Simulation summary

| compound | method | remark | atomic exchange rate per path, adatom with surface atom, at 25 °C [s⁻¹] | atomic exchange rate per path, adatom with surface atom, at 100 °C [s⁻¹] | atomic exchange rate per path, adatom with surface atom, at 250 °C [s⁻¹] | atomic exchange rate per path, adatom with surface atom, at 400 °C [s⁻¹] |
|---|---|---|---|---|---|---|
| single Ru adatom on the Cu(100) surface whose outermost layer is one-quarter Cr | transition-state theory on PBEsol | not checked against measurements; a lower route may have been missed; a lower site may have been missed; functionals disagree on its spin; the added element's arrangement is assumed; the prefactor is assumed, and may be tenfold off | 0.049 | 31 | 48000 | 2.9e+06 |